Computed values

With TM, we obtain for gamma-MoC (#187) ((0001)-plane biaxial strain: -2%) a density of states within about 0.2 eV of the Fermi energy of 0.205 states/eV per atom, a Fermi-surface average of vF of 5.538 10⁵ m/s, an energy relative to the unstrained structure of 21.58 meV atom⁻¹ and a mean in-plane stress (negative in compression) of -17.48 GPa.
With DFT-LDA, we obtain for Nb5Ge (#65) a density of states within about 0.2 eV of the Fermi energy of 0.836 states/eV per atom.
With SCAN, we obtain for TaW4Ru (Cmm2) a density of states within about 0.2 eV of the Fermi energy of 0.793 states/eV per atom.
With WC, we obtain for ScCuGe (P-62m) a density of states within about 0.2 eV of the Fermi energy of 0.174 states/eV per atom.
With LDA (VWN), we obtain for Mg4RhCu (#97) ([110]–[001] shear strain: +6.75%) a density of states within about 0.2 eV of the Fermi energy of 0.274 states/eV per atom.
With DFT-LDA, we obtain for PtAg3 (#221) a density of states within about 0.2 eV of the Fermi energy of 0.343 states/eV per atom and a Fermi-surface average of vF of 8.389 10⁵ m/s.
Calculations on ScZr2N3 (#164) with r²SCAN yield a density of states within about 0.2 eV of the Fermi energy of 0.258 states/eV per atom, a Hill-averaged shear modulus GH of 168.0 GPa, a Young's modulus (Voigt–Reuss–Hill average) of 410.2 GPa, an elastic constant C11 of 463.9 GPa, an elastic constant C12 of 130.2 GPa and an elastic constant C13 of 141.5 GPa.
Calculations on Mo4IrPt3 (#38) with DFT-LDA yield a density of states within about 0.2 eV of the Fermi energy of 0.630 states/eV per atom.
Calculations on V2NbFe (#225) with r²SCAN+SOC yield a density of states within about 0.2 eV of the Fermi energy of 0.684 states/eV per atom.
Calculations on Mo2GaC (#194) (lattice fixed to that of Hf2GaC) with r²SCAN yield a density of states within about 0.2 eV of the Fermi energy of 0.773 states/eV per atom.
Calculations on hexagonal InFeO3 (P63/mmc) with DFT-LDA (remark: not the ground state) yield a density of states within about 0.2 eV of the Fermi energy of 0.765 states/eV per atom, a DOS spin polarization near EF of -65.68 % and a highest spin moment of any atom of 2.411 μ_B.
As measured, unstrained Ag (Fm-3m) has a plasma energy of 9.2 eV (Drude fit with constant interband permittivity). Calculations on Ag (#225) ((110)-plane biaxial strain: -0.75%) with r²SCAN yield a density of states within about 0.2 eV of the Fermi energy of 0.256 states/eV per atom, a Fermi-surface average of vF of 14.77 10⁵ m/s, a direction-averaged Drude plasma frequency of 9.364 eV, a direction-averaged ρλ of 8.486 10⁻¹⁶ Ω m², an energy relative to the unstrained structure of 0.867 meV atom⁻¹ and a mean in-plane stress (negative in compression) of -1.197 GPa.